According to HSE06-D3(BJ)//r2SCAN+rVV10, the reaction CH3(g) + H* → CH4(g) (abstraction by a radical) at a surface N adatom on H-covered InN(0001)-(2×2) surface with N adatoms (A = 1.30 nm² per surface cell) (remark: r2SCAN+rVV10 missed its lab check on barriers; a higher saddle may lie on the way; an electron probably moves on adsorption; the barrier may be largely the molecule's release from another site; the surface has already gained unpaired spins) has an activation energy from the adsorbed state of 1.30 eV.
According to DD-PBE0 on HSE06 geometries, the (Ga_Al–V_Al) defect complex in sapphire (aluminium oxide) (charge -2, spin 1/2, about C1 symmetry, nucleus: Al with 6 O at 1.90 to 1.94 Å, part of the defect, 3.79 Å from the atom with the most spin) (remark: the isotropic part lacks core polarization) has an isotropic ²⁷Al HFCC of -0.28 MHz and a ²⁷Al dipolar hyperfine coupling b (A∥ = a_iso + 2b) of 0.35 MHz.
At the r²SCAN level, an O atom (bonded to 1 In, 2 Ga and 1 Zn; 2.37 Å from the defect) at interstitial H (charge -1; as a hydroxyl; nearest metals Ga at 2.3 Å, Ga at 2.5 Å, Ga at 2.5 Å, Ga at 2.6 Å and Ga at 2.7 Å) in In-Ga-Zn oxide (amorphous, 1:4:1 metal atomic ratio) (remark: such values missed their lab check; a learned potential made the glass; it may ionize in a larger cell; metals trap two of the electrons, and in HSE06 such forms are almost never as stable as charge +1) shows a ¹⁷O QCC (C_Q) of 3.32 MHz and an EFG asymmetry parameter η of 0.78.
According to r2SCAN on r2SCAN+rVV10 geometries, a C atom (bonded to H, C and N; 1.2 Å above the adsorbate-free surface's top heavy atom) of intact adsorbed imidazole on TiO2(001) (anatase, hydroxylated, terminal OH at 4.7 nm⁻²) (adsorbate coverage of 0.78 per nm²) (remark: the real surface's full reconstruction is left out) has a Q_Bader of C (ground state) of 0.44 e, a Bader atomic charge q(C) in the core-hole final state, hole charge counted of -0.78 e and a gain in QTAIM electron population of the adsorbate due to the core hole (exaggerates the charge transfer) of 0.13.
At the r2SCAN on HSE06 geometries level, Co_Mg in rock-salt magnesium monoxide (charge +2, spin 1/2, about D3d symmetry, nucleus: Mg with 6 O at 2.07 to 2.13 Å, 2.99 Å from the atom with the most spin, mean of 12 alike) (remark: the sign means little, as η is near 1) shows a CQ(²⁵Mg) of 1.86 MHz.
According to DD-PBE0 on HSE06 geometries, Mo_Si in 3C-carborundum in No. 216 (3C polytype, charge +1, spin 1/2, about D2d symmetry, nucleus: Si with 4 C at 1.88 to 1.89 Å, 5.34 Å from the atom with the most spin, mean of 8 alike) (remark: the isotropic part lacks core polarization) has a ²⁹Si a_iso of -1.47 MHz and a b(²⁹Si) (A∥ = a + 2b) of -0.11 MHz.
According to rev-vdW-DF2, the ethyl-to-ethylidene step CpRu(CO)2Et* → CpRu(CO)2(CHCH3)* + H* on Ru(0001) with a precoverage of 5.0 C2H5 per square nanometre (in-plane cell area 1.59 nm²) (remark: this method missed its lab check on clean surfaces' barriers; the layer rearranges into a higher form than its reference, and a lower one may exist; the search may have missed a lower arrangement of the layer; it binds differently on the clean surface) has a ΔEa,app (covered − clean), with gas-phase reference states of 1.98 eV.
According to GGA-PBEsol, scandium replacing gold at the pure edge (1/2)⟨110⟩ dislocation in gold in No. 225 (b = 1/2⟨110⟩, line direction ⟨112⟩, slip plane (111), defect spacing of 10.0 Å along the line) (remark: the same calculation in r2SCAN missed its lab check in other metals) has a defect–dislocation binding energy, positive for attraction of 0.07 eV.
According to r²SCAN, interstitial oxygen close to the interface between Al2SiO5 and GaN(0001) (at 1.3 Å from interface 2 into amorphous Al2SiO5 (GaN (000-1), N face, against Al2SiO5), q = +2: bonded to 2 Al + 1 Si, q = -2: bonded to 3 Al) (remark: one site in one model; a metastable level in HSE06; the glass itself may hold the carrier; includes a wider rearrangement of the stack; its depth differs with its charge; the same calculation in HSE06 missed its lab check) has a thermodynamic charge transition level ε(-1/-2) referenced to the GaN valence band maximum of 0.27 eV.
At the r²SCAN level, Re_Pd in a-Pd80Si20 (site average) (remark: not checked against measurements; a learned potential made the glass; only 1 site gave a value; sites were chosen for an easy hop of the host's atom) shows a migration barrier into a neighboring Pd vacancy of 0.46 eV.
At the r²SCAN level, vacancy-assisted indium migration in rhodium aluminide in No. 221 (substituting for Rh, as a complex with a vacant Rh site) (remark: not checked against measurements; an upper bound; activation energies built on it missed their lab check) shows an activation energy for migration in three dimensions of 3.51 eV and a highest saddle-point energy for solute jumps, relative to the most stable solute–vacancy pair of 1.10 eV.
At the G0W0@ωB97X-D3(BJ)//ωB97X-D3(BJ) level, gaseous BMeF (name: fluoro(methyl)boron) (remark: not checked against measurements) shows an EB of occupied level 1 (numbered from the HOMO, degenerate levels grouped) of 8.5 eV, an EB of occupied level 2 (numbered from the HOMO, degenerate levels grouped) of 13.7 eV, an EB of occupied level 3 (numbered from the HOMO, degenerate levels grouped) of 14.3 eV, an EB of occupied level 4 (numbered from the HOMO, degenerate levels grouped) of 14.8 eV, an EB of occupied level 5 (numbered from the HOMO, degenerate levels grouped) of 15.1 eV and an EB of occupied level 6 (numbered from the HOMO, degenerate levels grouped) of 16.7 eV.
At the B3LYP-D4/C-PCM with no outer waters level, the neutral complex [WO(C2H3O2)(OH)2(H2O)2] in water (distorted octahedral, doublet, ligand bound by 1 carboxyl O; ligand, in any protonation state: acetate) shows a maximum harmonic vibrational wavenumber of 3820 1/cm.
At the r2SCAN molecular dynamics level, the recoil ejection of Cl from the surface of reconstructed OH-terminated amorphous InGaZnO4 after addition of HCl at 1.7 per nm² (5.369 eV primary knock-on atom Cl in the topmost position, 1 Cl–Ga bond to the slab, directed along the normal toward vacuum, 1.16 nm² cell, 0 K, one simulation) (remark: a learned potential made the glass) shows a ΔPE at 10.3 fs of 0.78 eV, a ΔPE at 20.8 fs of 1.82 eV, a ΔPE at 32.8 fs of 2.69 eV, a ΔPE at 47.8 fs of 3.42 eV, a ΔPE at 65.8 fs of 3.92 eV and a ΔPE at 86.8 fs of 4.23 eV.
At the DD-RSH-CAM level, Cu_Al in Al3GaP4 in No. 215 (alloy with an ordered atomic arrangement) (remark: this method missed its lab check on levels) shows a free-to-bound emission linewidth at 300 K (electron capture in charge state -1) of 0.23 eV.
At the PBEsol ΔSCF on r2SCAN+rVV10 geometries level, a surface Ga atom (bonded to 3 N, and to N of the adsorbate; 1.8 Å below the adsorbate-free surface's top heavy atom) beside the adsorbed product of the step NH2* + N2H4 → NHNH2* + NH3 on GaN(10-10) slab with each top Ga terminated by a single NH2 and each top N by a single H (adsorbate coverage of 1.01 per nm²) (remark: its lab check passed, but had no case like this; the product may have lower forms) shows a XPS chemical shift of Ga 2p3/2 from the substrate component of 0.11 eV.